Computed values

## monoclinic ordered BeCu2Sn0.5Ge0.5S4 [C2, #5]
SCAN0 results
remark: doubtful: it includes the strain energy of another functional's geometry
enthalpy of mixing ΔH_mix from the I-4 end members BeCu2GeS4 and BeCu2SnS4: 5.233 meV/atom

## Ti3Pd3Ge2Si [P-62m], (10-10) surface, 17.0 Å film
r2SCAN meta-GGA results
density of states N(E) averaged over approximately E_F ± 0.2 eV: 0.675 states/eV per atom

## monoclinic MoAl4 [Cm, #8]
optPBE-vdW results
density of states N(E) averaged over approximately E_F ± 0.4 eV: 0.358 states/eV per atom

## monoclinic Pb2ZnO2Cl2 [C2/m, #12]
rev-vdW-DF2 results
ΔE_f: -1.4 eV per atom

## monoclinic FePd2Ni6 [C2/m, #12], (100) slab, 10.2 Å film
HSE06 hybrid DFT results
remark: doubtful: the run may have ended in a false, metastable or unconverged electronic or spin state
density of states N(E) averaged over approximately E_F ± 0.2 eV: 0.276 states/eV per atom
near-E_F spin polarization: -21.85 %
maximum site-projected spin moment: 3.549 Bohr magnetons

## tetragonal BaAl2Sn2 [I4/mmm, #139], (100) slab, 9.3 Å film
DFT (PBEsol) results
surface energy γ: 0.6 J/m^2

## Au7AgGa2Sb2 [I4/mmm], neutral C interstitial, 24-atom cell
DFT (PBEsol) results
density of states N(E) averaged over approximately E_F ± 0.4 eV: 0.370 states/eV per atom

## hexagonal PdAuO2 [P6_3/mmc, #194], Cu_Au, 1 in 8
PET-OMat-S (machine-learned potential) results
substitution energy E_sub: -0.5 eV

## trigonal strontium arsenide [P-3m1, #164], (0001) slab, 6.7 Å film
WC results
ionization energy: 2.3 eV

## AgCu [P21/m], (001) surface, 12.0 Å film
r2SCAN meta-GGA results
work function φ: 4.3 eV

## monoclinic Li2CdCoN2 [Cm, #8]
DFT (PBEsol) results
remark: doubtful: a reported test of magnetic order or of stability may not show what is said of it
G_H: 31.22 GPa
VRH Young's modulus: 82.37 GPa

## Ba7Al13 [P-3m1], In substituting for Al (11-fold site), 1 in 26
PET-MAD-S 1.6 (machine-learned potential) results
substitution energy E_sub: -0.4 eV

## orthorhombic FeCo4Pt5 [Pmmm, #47], (110) slab, 6.5 Å film
r2SCAN meta-GGA results
⟨d_NN⟩: 2.600 Å
slab thickness d between the centres of the outermost atoms: 4.361 Å
minimum atomic pair distance r_min: 2.590 Å

## ullmannite-type IrSbS, Br_S, 1 in 8
rMGGAC results
remark: doubtful: the moment doesn't fit the electron count, so bands are partly filled on this k-mesh
M_tot per cell: 0.782 Bohr magnetons
maximum site-projected spin moment: 0.107 Bohr magnetons

## La3MnGaSe7 [P63], Te substituting for Se (site 2 of 3), 1 in 28
DFT (PBEsol) results
remark: not the ground state
M_tot per cell: 20 Bohr magnetons
maximum site-projected spin moment: 4.250 Bohr magnetons

## trigonal Pb3TiSn2O9 [P3m1, #156], Va_Sn[0] (site 1 of 2), 30-atom cell
vdW-DF results
remark: doubtful: the moment doesn't fit the electron count, so bands are partly filled on this k-mesh
theoretical widest band gap in the vicinity of the Fermi level: 1.836 eV
theoretical gap between the highest occupied and lowest unoccupied levels: 0.000 eV

## rhombohedral Sn4SbP2 [R-3m, #166], In_Sn (6-fold site), 1 in 16
rev-vdW-DF2 results
remark: doubtful
density of states N(E) averaged over approximately E_F ± 0.4 eV: 0.380 states/eV per atom

## cubic MgRuNiGa [F-43m, #216], Va_Ni[0], 32-atom cell
DFT-LDA results
density of states N(E) averaged over approximately E_F ± 0.4 eV: 0.520 states/eV per atom

## hexagonal magnesium boron nitride, Cr_B, 1 in 8
PBEsol+SOC results
remark: doubtful: the moment doesn't fit the electron count, so bands are partly filled on this k-mesh
M_tot per cell: 2.871 Bohr magnetons
maximum site-projected spin moment: 2.645 Bohr magnetons
maximum absolute local orbital moment: 0.005 Bohr magnetons

## cubic V6CoRh [Pm-3, #200]
r2SCAN meta-GGA results
cell volume per atom: 13 Å³ per atom

## Ga4AlIn3As4Sb4 [Cm]
vdW-DF-C09 results
theoretical band gap: 0.0 eV

## monoclinic MgYCu [C2/m, #12]
AM05 results
density of states N(E) averaged over approximately E_F ± 0.4 eV: 0.755 states/eV per atom

## tetragonal BaTiNiAs2 [I-4m2, #119]
HSE06 hybrid DFT results
theoretical lowest direct bandgap: 0.454 eV

## orthorhombic Rh3GeBi2 [Cmc2_1, #36], (010) slab, 10.1 Å film
r2SCAN meta-GGA results
work function φ: 4.6 eV

## trigonal Cd6S2Se3Te [P31m, #157]
HSE12s results
theoretical lowest direct bandgap: 1.810 eV

## Ni2AuSn2 [P3m1], neutral Au vacancy, 30-atom cell, from the pure elements
DFT (PBEsol) results
defect formation energy: 0.9 eV

## tetragonal PtCu4 [I4/m, #87]
PET-OMAD-S (machine-learned potential) results
remark: without LO-TO splitting
ω_max(Γ): 223 cm⁻¹

## monoclinic Cs2Zn2STe2 [C2/m, #12], (010) slab, 11.0 Å film
HSE06 hybrid DFT results
ionization energy: 4.9 eV

## monoclinic InGaSe3 [P2_1/m, #11], 2D slab, 2 layers
DFT-LDA results
theoretical band gap: 1.1 eV

## monoclinic Hf6CuZn5 [C2/m, #12], Au_Zn (site 1 of 3), 1 in 10
optB88-vdW results
density of states N(E) averaged over approximately E_F ± 0.4 eV: 0.675 states/eV per atom

## tetragonal Y5CuGa4 [P4/mmm, #123], (110) slab, 9.8 Å film
DFT (PBEsol) results
surface energy γ: 1.1 J/m^2

## FeCuAl [P4/nmm], (100) surface, 4.4 Å film
SCAN+rVV10 results
density of states N(E) averaged over approximately E_F ± 0.2 eV: 0.537 states/eV per atom
near-E_F spin polarization: -32.16 %
maximum site-projected spin moment: 3.006 Bohr magnetons